First-principles data

* C–Cs pair (neutral atoms, isolated), lowest-energy state found, zero impact parameter, as a function of c.m. collision energy: scalar-relativistic CCSD(T) (remark: not checked against measurements) distance of closest approach (at 1 eV) 1.861 Å, distance of closest approach (at 3 eV) 1.681 Å, distance of closest approach (at 10 eV) 1.431 Å, distance of closest approach (at 30 eV) 1.192 Å, distance of closest approach (at 100 eV) 0.918 Å, distance of closest approach (at 300 eV) 0.663 Å
* Sr–Ag pair (neutral atoms, isolated), lowest-energy state found, zero impact parameter, as a function of c.m. collision energy: scalar-relativistic Hartree-Fock (remark: not checked against measurements) distance of closest approach (at 1000 eV) 0.678 Å, distance of closest approach (at 3000 eV) 0.4781 Å
* an isolated pair of neutral Sc and Ag atoms, lowest electronic state found, head-on collision, by centre-of-mass energy: scalar-relativistic MP2 (remark: not checked against measurements) distance of closest approach (at 1 eV) 1.954 Å, distance of closest approach (at 3 eV) 1.815 Å, distance of closest approach (at 10 eV) 1.577 Å, distance of closest approach (at 30 eV) 1.327 Å, distance of closest approach (at 100 eV) 1.049 Å, distance of closest approach (at 300 eV) 0.815 Å
* an isolated pair of neutral F and Pt atoms, lowest electronic state found, head-on collision, by centre-of-mass energy: scalar-relativistic ωB97M-V (remark: not checked against measurements; lacks spin-orbit coupling, which matters here) distance of closest approach (at 1 eV) 1.468 Å, distance of closest approach (at 3 eV) 1.415 Å, distance of closest approach (at 10 eV) 1.301 Å, distance of closest approach (at 30 eV) 1.141 Å, distance of closest approach (at 100 eV) 0.921 Å, distance of closest approach (at 300 eV) 0.711 Å
* Rb–Rh pair (neutral atoms, isolated), lowest-energy state found, zero impact parameter, as a function of c.m. collision energy: scalar-relativistic Hartree-Fock (remark: not checked against measurements) distance of closest approach (at 3000 eV) 0.4693 Å
* S–Co pair (neutral atoms, isolated), lowest-energy state found, zero impact parameter, as a function of c.m. collision energy: scalar-relativistic CCSD(T) (remark: not checked against measurements) distance of closest approach (at 1 eV) 1.535 Å, distance of closest approach (at 3 eV) 1.470 Å, distance of closest approach (at 10 eV) 1.326 Å, distance of closest approach (at 30 eV) 1.121 Å, distance of closest approach (at 100 eV) 0.879 Å, distance of closest approach (at 300 eV) 0.685 Å
* Tc–Ba pair (neutral atoms, isolated), lowest-energy state found, zero impact parameter, as a function of c.m. collision energy: scalar-relativistic PBE0 (remark: not checked against measurements) distance of closest approach (at 1000 eV) 0.715 Å, distance of closest approach (at 3000 eV) 0.516 Å
* B–Sn pair (neutral atoms, isolated), lowest-energy state found, zero impact parameter, as a function of c.m. collision energy: scalar-relativistic CCSD(T) (remark: not checked against measurements) distance of closest approach (at 1000 eV) 0.399 Å, distance of closest approach (at 3000 eV) 0.2528 Å
* V–Sb pair (neutral atoms, isolated), lowest-energy state found, zero impact parameter, as a function of c.m. collision energy: scalar-relativistic CCSD(T) (remark: not checked against measurements) distance of closest approach (at 1 eV) 1.959 Å, distance of closest approach (at 3 eV) 1.858 Å, distance of closest approach (at 10 eV) 1.657 Å, distance of closest approach (at 30 eV) 1.413 Å, distance of closest approach (at 100 eV) 1.127 Å, distance of closest approach (at 300 eV) 0.855 Å
* an isolated pair of neutral In and Cs atoms, lowest electronic state found, head-on collision, by centre-of-mass energy: scalar-relativistic Hartree-Fock (remark: not checked against measurements) distance of closest approach (at 1 eV) 2.739 Å, distance of closest approach (at 3 eV) 2.407 Å, distance of closest approach (at 10 eV) 2.003 Å, distance of closest approach (at 30 eV) 1.644 Å, distance of closest approach (at 100 eV) 1.287 Å, distance of closest approach (at 300 eV) 1.013 Å
* an isolated pair of neutral Ar and Co atoms, lowest electronic state found, head-on collision, by centre-of-mass energy: scalar-relativistic MP2 (remark: not checked against measurements; less sure, as one determinant describes the pair poorly) distance of closest approach (at 3 eV) 1.742 Å, distance of closest approach (at 3000 eV) 0.327 Å
* an isolated pair of neutral Sc and Cs atoms, lowest electronic state found, head-on collision, by centre-of-mass energy: scalar-relativistic PBE0 (remark: not checked against measurements) distance of closest approach (at 1 eV) 2.446 Å, distance of closest approach (at 3 eV) 2.162 Å, distance of closest approach (at 10 eV) 1.832 Å, distance of closest approach (at 30 eV) 1.517 Å, distance of closest approach (at 100 eV) 1.167 Å, distance of closest approach (at 300 eV) 0.880 Å
* Si–Cr pair (neutral atoms, isolated), lowest-energy state found, zero impact parameter, as a function of c.m. collision energy: scalar-relativistic ωB97M-V (remark: not checked against measurements) distance of closest approach (at 1 eV) 1.752 Å, distance of closest approach (at 3 eV) 1.618 Å, distance of closest approach (at 10 eV) 1.395 Å, distance of closest approach (at 30 eV) 1.159 Å, distance of closest approach (at 100 eV) 0.908 Å, distance of closest approach (at 300 eV) 0.674 Å
* O–Si pair (neutral atoms, isolated), lowest-energy state found, zero impact parameter, as a function of c.m. collision energy: scalar-relativistic r2SCAN (remark: not checked against measurements) distance of closest approach (at 1 eV) 1.136 Å, distance of closest approach (at 3 eV) 1.110 Å, distance of closest approach (at 10 eV) 1.041 Å, distance of closest approach (at 30 eV) 0.925 Å, distance of closest approach (at 100 eV) 0.727 Å, distance of closest approach (at 300 eV) 0.4988 Å
* an isolated pair of neutral P and Zn atoms, lowest electronic state found, head-on collision, by centre-of-mass energy: scalar-relativistic r2SCAN (remark: not checked against measurements) distance of closest approach (at 1000 eV) 0.4773 Å, distance of closest approach (at 3000 eV) 0.3188 Å
* Co–Au pair (neutral atoms, isolated), lowest-energy state found, zero impact parameter, as a function of c.m. collision energy: scalar-relativistic LDA (remark: not checked against measurements) distance of closest approach (at 1000 eV) 0.653 Å, distance of closest approach (at 3000 eV) 0.4778 Å